Formula, Space group, Case, Method, Remark, Result
In1 Sr1, Fdd2, "r2SCAN structure, axes c < a < b", r²SCAN with spin–orbit coupling + Boltzmann transport with a constant relaxation time, "the same calculation in r2SCAN missed its lab check on Hall coefficients for a constant mean free path; its Fermi surface is small, so slight doping could change this greatly; so anisotropic that a polycrystal's value can lie far from the mean", "295 K ordinary Hall coeff. (low field, B along a, − for electrons, + for holes) -15.7 ×10⁻¹⁰ m³/C; low-field Hall coefficient R_0 for H ∥ b at T = 295 K 39.6 ×10⁻¹⁰ m³/C; normal Hall coefficient at 295 K in a weak magnetic field parallel to c (negative for n-type conduction) -69.0 ×10⁻¹⁰ m³/C; direction-averaged ordinary low-field Hall coefficient R_H at 295 K (negative for electrons) -15.0 ×10⁻¹⁰ m³/C"
gallium mononitride, P6₃mc, "H interstitial at a threading edge dislocation, Burgers vector 1/3⟨11-20⟩, line along [0001], glide plane (1-100), core structure: 5/7 ring, one defect per 10.4 Å of line", r2SCAN, -, "shortest bond length of H at the dislocation core in the 0 charge state 1.05 Å; net atomic charge of H at the dislocation core from Löwdin population analysis, charge state 0 0.31 e; m_Hirshfeld(H) at the dislocation core, q = 0 0.01 Bohr magnetons; distance from the dislocation core center to the most stable site, q = 0 0.4 Å; excess Voronoi volume of its most stable site in the clean dislocation core, for charge state 0 -0.2 %"
clean α-Al₂O₃(0001), -, "surface Al atom (bonded to 5 O; 1.5 Å below the adsorbate-free surface's top heavy atom) beside reacted BCl3 (split into BCl2 (on Al and O) and Cl (on Al)), coverage 0.73 per nm²", r²SCAN on r²SCAN+rVV10 geometries, other products may be lower, ground-state q_Bader(Al) 2.50 e; Bader charge of Al with the core hole (hole charge included) 2.95 e
surface step NH₃* + O* → NH₂* + OH* on an Ru(101̄5) slab carrying 8.9 preadsorbed O atoms per nm², -, 1.35 nm² cell, optB88-vdW//rev-vdW-DF2, "not checked against measurements; the layer rearranges into a higher form than its reference, and a lower one may exist; the search may have missed a lower arrangement of the layer", "reaction energy relative to isolated adsorbed species, without coadsorbate interactions -0.13 eV"